(010)-oriented MnAl3N4 surface (space group #8) / DFT-r2SCAN / ionization potential 4.49 eV
Au2Ir2Te5 (space group #164), without spin polarization / r2SCAN+rVV10 / formation energy -0.10 eV/atom
(130)-oriented As2TeS2 surface (space group #8) / r2SCAN+rVV10 / surface energy 0.34 J/m2
NiGaS2 (space group #164), double counting: fixed, bands: pbesol, kelvin: 600 / PBEsol+DMFT at 600 K with a fixed double counting, paramagnetic / paramagnet's gap by DMFT 0.0 eV / mass enhancement by DMFT 1.85 / electronic heat capacity coefficient γ by DMFT, per formula unit 9.2 mJ/(mol K²) / paramagnet's largest lasting local moment along one axis by DMFT 0.25 μB / largest instantaneous local moment along one axis by DMFT 1.02 μB
TlCd5O(OH)6F5 (space group #6) / r2SCAN+rVV10 / shear modulus 27 GPa / Young's modulus 75 GPa
V5Si3 (space group #140) / DFT-r2SCAN / bulk modulus 208 GPa
La3O4 (space group #12) / DFT-r2SCAN / formation energy -3.49 eV/atom
ZnMn3Te4 (space group P4/nmm) / r2SCAN+rVV10 / bulk modulus 20 GPa
Ag2PtMoTe6 (space group P-31m) / r2SCAN+rVV10 / largest atomic moment 1.71 μB / magnetisation 0.00 T / size of the spin polarisation at Fermi level 0.00 % / lead of parallel spins over the best other order -21 meV per magnetic atom
YGa3Ge (space group P21/m) / DFT-r2SCAN / volume 20.4 Å³/atom
Ce3EuErN5 (space group #2) / DFT-r2SCAN (remark: 4f moments left out; the magnetic order is undecided) / magnetic moment 0.84 μB/atom
Cs2MnSnCl6 (space group #225) / DFT-HSE06 / volume 30.9 Å³/atom